Simulation summary

At the DFT-LDA level, MnFe5CoNi (Immm) shows a near-Fermi-level density of states (DOS, window half-width ≈ 0.2 eV) of 1.283 states/eV per atom, a spin polarization P close to the Fermi level of -1.97 % and a largest local magnetic moment (spin contribution) of 2.378 μ_B.

At the DFT-LDA level, cubic MnFeRhGe (#216) (-1.6% (111) biaxial strain) shows a near-Fermi-level density of states (DOS, window half-width ≈ 0.2 eV) of 0.627 states/eV per atom, a Fermi velocity averaged over the Fermi surface of 1.765 10⁵ m/s, a spin polarization P close to the Fermi level of 92.38 %, a largest local magnetic moment (spin contribution) of 2.816 μ_B, a magnetocrystalline anisotropy K per atom (K > 0 for an easy axis) of -0.023 meV per atom and a K$_u$ of -0.305 MJ/m³.

According to optPBE-vdW, cubic Ag$_3$PO$_4$ (#215) has a near-Fermi-level density of states (DOS, window half-width ≈ 0.2 eV) of 0.079 states/eV per atom.

According to GAM, MoWO5 (Amm2) has a near-Fermi-level density of states (DOS, window half-width ≈ 0.2 eV) of 0.321 states/eV per atom.

At the BLYP level, LaTiNi2Ge2 (P-3m1) shows a near-Fermi-level density of states (DOS, window half-width ≈ 0.2 eV) of 0.662 states/eV per atom.

At the r2SCAN meta-GGA level, Pd4In3 (I4/mmm) (on the lattice of Ag4In3) (remark: doubtful) shows a near-Fermi-level density of states (DOS, window half-width ≈ 0.2 eV) of 0.398 states/eV per atom.

According to DFT-LDA, tetragonal V$_5$S$_2$ (#139) has a near-Fermi-level density of states (DOS, window half-width ≈ 0.2 eV) of 0.826 states/eV per atom.

At the r²SCAN+D4+SOC level, Sr4AuZn3 (Pmm2) (-3% biaxial strain in the (001) plane, other dimensions held) shows a near-Fermi-level density of states (DOS, window half-width ≈ 0.2 eV) of 0.712 states/eV per atom.

At the r2SCAN meta-GGA level, NbVInC (P-3m1) shows a near-Fermi-level density of states (DOS, window half-width ≈ 0.2 eV) of 0.595 states/eV per atom, a G$_{VRH}$ of 100.6 GPa, an isotropic Young's modulus in the Voigt–Reuss–Hill (VRH) scheme of 249.0 GPa, a stiffness matrix element C11 of 285.9 GPa, a stiffness matrix element C12 of 76.75 GPa and a stiffness matrix element C13 of 106.0 GPa.

At the DFT (PBEsol) level, orthorhombic MnFeCoNi$_5$ (#38) shows a near-Fermi-level density of states (DOS, window half-width ≈ 0.2 eV) of 0.866 states/eV per atom, a G$_{VRH}$ of 112.4 GPa, an isotropic Young's modulus in the Voigt–Reuss–Hill (VRH) scheme of 286.6 GPa, a largest local magnetic moment (spin contribution) of 3.041 μ_B, a Hill-averaged Poisson ratio of 0.275 and a speed of sound (longitudinal, polycrystalline) of 6.344 km s⁻¹.

According to r²SCAN+rVV10, Nb3Ru (Cmcm) has a near-Fermi-level density of states (DOS, window half-width ≈ 0.2 eV) of 0.570 states/eV per atom.

According to DFT-LDA, hexagonal Hf$_4$C$_2$AsSe (#187) (-1.5% (0001) biaxial strain) has a near-Fermi-level density of states (DOS, window half-width ≈ 0.2 eV) of 0.307 states/eV per atom.

At the rev-vdW-DF2 level, orthorhombic CrB (#63) (+1.5% shear deformation between [001] and [100]) shows a near-Fermi-level density of states (DOS, window half-width ≈ 0.2 eV) of 0.676 states/eV per atom and a Fermi velocity averaged over the Fermi surface of 3.336 10⁵ m/s.

At the optB88-vdW level, monoclinic RhMn$_3$Ag$_2$ (#6) shows a near-Fermi-level density of states (DOS, window half-width ≈ 0.2 eV) of 0.689 states/eV per atom, a spin polarization P close to the Fermi level of -11.91 % and a largest local magnetic moment (spin contribution) of 3.787 μ_B.

According to PBEsol+SOC, cubic VTi$_2$ (#227) has a near-Fermi-level density of states (DOS, window half-width ≈ 0.2 eV) of 2.142 states/eV per atom, a largest local magnetic moment (spin contribution) of 0.472 μ_B and a magnitude of the largest atomic orbital magnetic moment of 0.005 μ_B.

At the HSE06 hybrid DFT level, tetragonal Hf$_4$MnRh$_3$ (#123) shows a near-Fermi-level density of states (DOS, window half-width ≈ 0.2 eV) of 0.405 states/eV per atom.

According to WC, trigonal NaTiS$_2$ (#164) has a near-Fermi-level density of states (DOS, window half-width ≈ 0.2 eV) of 0.638 states/eV per atom and a Fermi velocity averaged over the Fermi surface of 2.996 10⁵ m/s.

According to r2SCAN meta-GGA, tetragonal LaCoGa$_6$ (#123) has a near-Fermi-level density of states (DOS, window half-width ≈ 0.2 eV) of 0.381 states/eV per atom, a G$_{VRH}$ of 46.41 GPa, an isotropic Young's modulus in the Voigt–Reuss–Hill (VRH) scheme of 119.2 GPa, a stiffness matrix element C11 of 161.2 GPa, a stiffness matrix element C12 of 48.11 GPa and a stiffness matrix element C13 of 64.20 GPa.

At the DFT (PBEsol) level, orthorhombic Ta$_7$In (#65) (at a pressure of 3 GPa) shows a near-Fermi-level density of states (DOS, window half-width ≈ 0.2 eV) of 0.760 states/eV per atom.

At the r2SCAN meta-GGA level, rhombohedral Ti$_3$VCrN$_5$ (#160) shows a near-Fermi-level density of states (DOS, window half-width ≈ 0.2 eV) of 0.459 states/eV per atom, a spin polarization P close to the Fermi level of 15.25 % and a largest local magnetic moment (spin contribution) of 2.408 μ_B.

According to vdW-DF2, tetragonal MnCu$_4$Hg$_5$ (#123) (-1.2% (001) biaxial strain) has a near-Fermi-level density of states (DOS, window half-width ≈ 0.2 eV) of 0.378 states/eV per atom, a spin polarization P close to the Fermi level of -26.40 % and a largest local magnetic moment (spin contribution) of 3.829 μ_B.

At the optB88-vdW level, Pd5Ag2Te (I4mm) shows a near-Fermi-level density of states (DOS, window half-width ≈ 0.2 eV) of 0.468 states/eV per atom.

At the v2-sregTM level, LaZn2GaAl (Imm2) (+0.5% biaxial strain in the (001) plane) shows a near-Fermi-level density of states (DOS, window half-width ≈ 0.2 eV) of 0.296 states/eV per atom.

According to r2SCAN meta-GGA, tetragonal CoGa$_2$ (#123) has a near-Fermi-level density of states (DOS, window half-width ≈ 0.2 eV) of 0.511 states/eV per atom and a Fermi velocity averaged over the Fermi surface of 5.558 10⁵ m/s.